Computed values

DFT (r2SCAN) predicts that AlCo2Fe2 (space group I4/mmm) has a formation energy from the elements of -0.29 eV atom⁻¹.
DFT (r2SCAN) predicts that NbSiTi2 (space group P42/n) has a formation energy from the elements of -0.52 eV atom⁻¹.
In the lab, In2Se3 (phase not stated) shows a formation enthalpy of -82 kcal/mol, or -0.711 eV/atom (298 K). r2SCANh gives γ-In2Se3 a formation energy from the elements of -0.73 eV atom⁻¹.
HSE06+D3 gives wolframite-type O4ScTa a formation energy from the elements of -3.36 eV atom⁻¹.
DFT (r2SCAN) gives Al2Gd3Ni6 (space group Im-3m) a formation energy from the elements of -0.48 eV atom⁻¹.
DFT (r2SCAN) predicts that O6Ti2Zr (space group P42/mnm) has a formation energy from the elements of -3.41 eV atom⁻¹.
r2SCAN+rVV10 gives I6K2Zr (space group R-3) a formation energy from the elements of -1.36 eV atom⁻¹.
DFT (r2SCAN) predicts that BeCd3Se4 (space group I-42m) has a formation energy from the elements of -0.78 eV atom⁻¹.
r2SCAN+rVV10 gives AuPrZn (space group Pnma) a formation energy from the elements of -0.69 eV atom⁻¹.
DFT (r2SCAN) gives Bi2CaOTi2 (space group P4/mmm) a formation energy from the elements of -1.30 eV atom⁻¹.
r2SCAN+rVV10 predicts that Y2(CN2)3 (space group R-3c) has a formation energy from the elements of -0.95 eV atom⁻¹.
DFT (r2SCAN) gives Hf6MnRu5 (space group Immm) a formation energy from the elements of -0.72 eV atom⁻¹.
DFT (r2SCAN) predicts that Ag2Th (space group P6/mmm) has a formation energy from the elements of -0.16 eV atom⁻¹.
r2SCAN+rVV10 gives Cd7Hg8MoSe8Te8 (space group P1) a formation energy from the elements of -0.31 eV atom⁻¹.
DFT (r2SCAN) gives Ag18N6O18Se5Zn (space group P1) a formation energy from the elements of -0.05 eV atom⁻¹.
DFT (r2SCAN) predicts that NOTa (space group P21/c) (no spin) has a formation energy from the elements of -2.12 eV atom⁻¹.
r2SCAN+rVV10 predicts that AsGeY2 (space group Cmcm) has a formation energy from the elements of -1.40 eV atom⁻¹.
DFT (r2SCAN) predicts that Fe3Zr (space group R-3m) has a formation energy from the elements of -0.14 eV atom⁻¹.
DFT (r2SCAN) predicts that AuBe35O36 (space group P3m1) has a formation energy from the elements of -2.82 eV atom⁻¹.
DFT (r2SCAN) gives Bi3Ge6O18Pd (space group P1) a formation energy from the elements of -1.49 eV atom⁻¹.
rev-vdW-DF2 gives BiF40Sb7 (space group P-1) a formation energy from the elements of -2.17 eV atom⁻¹.
r2SCAN+rVV10 gives Al2InSb3 (space group Cc) a formation energy from the elements of -0.23 eV atom⁻¹.
DFT (r2SCAN) predicts that Ge5Pr2Ru3 (space group Ibam) has a formation energy from the elements of -0.67 eV atom⁻¹.
r2SCAN+U predicts that As2KMoO8 (space group C2/m) has a formation energy from the elements of -1.69 eV atom⁻¹.